Computed values

DFT-r2SCAN run on Mg3Zn2O5 in C2/m finished: calculated bandgap energy = 3.3 eV
DFT-HSE06 run on schafarzikite-type zinc antimonite finished: calculated bandgap energy = 3.7 eV